Simulation summary

With ωB97M-V/SMD//B3LYP-D4, we obtain for the intermediate for Mo-O bond breaking in MoO3 wet etching by aqueous Cl⁻ (cluster model MoO2(OH)-OMoO2OH) (3 further explicit waters, etchant at 1 mol/L, a path on which the metal first binds the new group; at this point: with the bond whole and a new group other than water on the metal) a Mo(central)–O(leaving) Wiberg index of 0.75, an IAO partial charge of the central Mo of 1.84 e, an IAO charge q(O) of the leaving atom of -0.81 e and a Mo–Cl Wiberg index for the newly created bond of 0.49.